Simulation summary

r2SCAN run on Si₃N₄ (P6₃/m), beta-Si₃N₄ lattice, one-dimensional strain perpendicular to the (0001) planes, laterally clamped finished: Si-N bond length (most elongated bond of this type) under a tensile strain of 15% = 1.894 Å, Si-N bond length (most elongated bond of this type) under a tensile strain of 18% = 1.930 Å, Si-N bond length (most elongated bond of this type) under a tensile strain of 21% = 1.968 Å, Si-N bond length (most elongated bond of this type) under a tensile strain of 24% = 2.006 Å, Si-N bond length (most elongated bond of this type) under a tensile strain of 27% = 2.044 Å, Si-N bond length (most elongated bond of this type) under a tensile strain of 30% = 2.084 Å